GGA-PBEsol run on clean Ru(0001) surface, band of the bend of OH bonded to three Ru (mixed with the antisymmetric Ru-O stretch of OH bonded to three Ru; 2 modes per cell) at the reacting site after the step H2O → OH* + H* (H2O dissociates at a bond to H), in-plane cell area of 1.0 nm² (remark: not checked against measurements; the product may have lower forms) finished: per-cell infrared absorption intensity for light polarized normal to the surface = 0.0 km/mol
GGA-PBEsol run on clean Mo(110) surface, band of the symmetric stretch of H bonded to Mo and Si (mixed with the antisymmetric stretch of H bonded to Mo and Si; 2 modes per cell) at the reacting site after the step SiH2Cl2 → SiH2Cl* + Cl*, in-plane cell area of 1.1 nm² (remark: not checked against measurements; the product may have lower forms) finished: per-cell infrared absorption intensity for light polarized normal to the surface = 23 km/mol
GGA-PBEsol run on a-Si₃N₄ with NH₂ and NH surface densities of 4.3 and 4.3 nm⁻², band of the antisymmetric Hf-Cl stretch of Cl bonded to Hf (mixed with the Hf-N stretch of NH2 bonded to Hf and Si; one mode per cell) at the reacting site after the step N-H* + HfCl4 → N-HfCl3* + HCl, in-plane cell area of 1.2 nm² (remark: not checked against measurements; one small patch, and a learned potential made the glass; the product may have lower forms; less sure, as it couples to atoms that were held) finished: per-cell infrared absorption intensity for light polarized normal to the surface = 13 km/mol
GGA-PBEsol run on α-cristobalite SiO2(101) with 4.9 single silanols per nm², band of the bend of OH bonded to Si (the lower in wavenumber of 2 such; 2 modes per cell) at the reacting site before the step Al-O-H* + HfCl4 → Al-O-HfCl3* + HCl (earlier: AlMe3 monomer binds at O-H and loses Me as CH4, then H2O replaces the grafted group's Me with OH, releasing CH4 (twice)), 1.6 nm² cell (remark: not checked against measurements; less sure, as it couples to atoms that were held; rough, from few k-points) finished: sum of the two in-plane components of the infrared intensity per cell = 520 km/mol
GGA-PBEsol run on mixed adlayer of H₂S, SH and H on sphalerite-structure ZnS(110), formed by adsorbing one molecule per top-layer Zn and dissociating a third of the molecules, band of the S-H stretch of weakly hydrogen-bonded SH2 bonded to Zn (the higher in wavenumber of 2 such; one mode per cell) at the reacting site after the step S-H* + MoO2Cl2 → S-MoO2Cl* + HCl, in-plane cell area of 1.2 nm² (remark: not checked against measurements; the product may have lower forms; rough, from few k-points) finished: sum of the two in-plane components of the infrared intensity per cell = 670 km/mol
rev-vdW-DF2 run on amorphous InGaZnO4 with 6.9 OH per nm², band of the umbrella of SiH3 bonded to O (mixed with the antisymmetric deformation of SiH3 bonded to O; one mode per cell) at the reacting site before the step O-SiH3* + H2O → O-SiH2(OH)* + H2 (earlier: SiH3(NiPr2) binds at O-H and loses NiPr2 as HNiPr2), 1.2 nm² cell (remark: not checked against measurements; one small patch, and a learned potential made the glass) finished: per-cell infrared absorption intensity for light polarized normal to the surface = 17 km/mol
rev-vdW-DF2 run on hydroxylated m-HfO₂(001) with 7.6 bridging OH/nm², band of the bend of OH bonded to three Hf (mixed with the bend of OH bonded to two Hf; the lower in wavenumber of 2 such; one mode per cell) at the reacting site before the step O-H* + O-HfCl3* → (O)2HfCl2* + HCl (earlier: HfCl4 binds at O-H and loses Cl as HCl; one surface proton had also moved), in-plane cell area of 1.1 nm² (remark: not checked against measurements; less sure, as it couples to atoms that were held) finished: per-cell infrared absorption intensity for light polarized normal to the surface = 26 km/mol
r2SCAN+rVV10 run on bare Co(0001), band of the antisymmetric Co-O stretch of O bonded to three Co (2 modes per cell) at the reacting site after the step MoO2Cl2 → MoOCl2* + O*, 0.8 nm² cell (remark: not checked against measurements; the product may have lower forms) finished: per-cell infrared absorption intensity for light polarized normal to the surface = 0.0 km/mol
r2SCAN+rVV10 run on adsorbate-free Si₀.₂₅Ge₀.₇₅(001)-2×1, band of the wag of PH2 bonded to Si (one mode per cell) at the reacting site after the step PH3(g) → PH2* + H* (at the two atoms of one dimer (bare Si and bare Si)), in-plane cell area of 2.5 nm² (remark: not checked against measurements; the product may have lower forms) finished: per-cell infrared absorption intensity for light polarized normal to the surface = 1.3 km/mol
rev-vdW-DF2 run on clean Rh(111) surface, band of the antisymmetric Rh-O stretch of O bonded to three Rh (2 modes per cell) at the reacting site after the step OMe* → O* + CH3* (earlier: OMe is adsorbed alone), in-plane cell area of 1.0 nm² (remark: not checked against measurements; the product may have lower forms) finished: per-cell infrared absorption intensity for light polarized normal to the surface = 0.0 km/mol
r2SCAN+rVV10 run on clean Si(001)-2×1, band of the twist of SiH2 bonded to C and Si (mixed with the rock of CH3 bonded to Si; one mode per cell) at the reacting site after the step SiH3CH3(g) → SiH2CH3* + H* (at the two atoms of one dimer (bare Si and bare Si)), 2.4 nm² cell (remark: not checked against measurements; the product may have lower forms) finished: per-cell infrared absorption intensity for light polarized normal to the surface = 0.0 km/mol
GGA-PBEsol run on hydroxylated α-Al₂O₃(0001) surface with 15.3 bridging OH groups per nm², band of the torsion of CH3 bonded to Si (mixed with the skeletal bend at OH bonded to two Al; skeletal bend at Al bonded to six O; 4 modes per cell) at the reacting site before the step O-SiMe3* + Al2Me6 → O-Al2Me5* + SiMe4 (earlier: SiMe3(NMe2) binds at O-H and loses NMe2 as HNMe2), in-plane cell area of 1.4 nm² (remark: not checked against measurements; less sure, as it couples to atoms that were held) finished: per-cell infrared absorption intensity for light polarized normal to the surface = 4.7 km/mol
rev-vdW-DF2 run on clean GaN(101̄0) slab, band of the skeletal bend at N bonded to two C and two Ga (mixed with the skeletal bend at Ga bonded to four N; rock of CH3 bonded to N; the higher in wavenumber of 2 such; one mode per cell) at the reacting site after the step Hf(NMe2)4 → Hf(NMe2)3* + NMe2*, in-plane cell area of 1.0 nm² (remark: not checked against measurements; the product may have lower forms) finished: per-cell infrared absorption intensity for light polarized normal to the surface = 2.3 km/mol
GGA-PBEsol run on clean Cu(111) surface, band of the antisymmetric N-C stretch of CH3 bonded to N (mixed with the rock of CH3 bonded to N; the higher in wavenumber of 2 such; one mode per cell) at the reacting site after the step SiMe3(NMe2) → SiMe3* + NMe2*, in-plane cell area of 0.9 nm² (remark: not checked against measurements; the product may have lower forms) finished: per-cell infrared absorption intensity for light polarized normal to the surface = 0.0 km/mol
GGA-PBEsol run on (001)-oriented Si₀.₅Ge₀.₅ (2×1 surface, H-capped apart from the active site), band of the umbrella of GeH3 bonded to Si (2 modes per cell) at the reacting site after the step Ge2H6(g) → GeH3* + GeH3* (at the two atoms of one dimer (bare Si and bare Si)), in-plane cell area of 2.5 nm² (remark: not checked against measurements; the product may have lower forms) finished: per-cell infrared absorption intensity for light polarized normal to the surface = 130 km/mol
GGA-PBEsol run on (2×1) reconstruction of clean Ge(001), band of the scissor of BH2 bonded to two Ge (one mode per cell) at the reacting site after the step BH3(g) → BH2* + H* (at the two atoms of one dimer (bare Ge and bare Ge)), in-plane cell area of 2.6 nm² (remark: not checked against measurements; other bonds also changed, which the equation doesn't show; the product may have lower forms; rough, from few k-points) finished: sum of the two in-plane components of the infrared intensity per cell = 86 km/mol
GGA-PBEsol run on 4H-SiC(0001), with one OH on each top Si atom, band of the Si-O stretch of OH bonded to Si (the lower in wavenumber of 2 such; 11 modes per cell), 1.0 nm² cell (remark: not checked against measurements; an idealized termination; rough, from few k-points) finished: sum of the two in-plane components of the infrared intensity per cell = 290 km/mol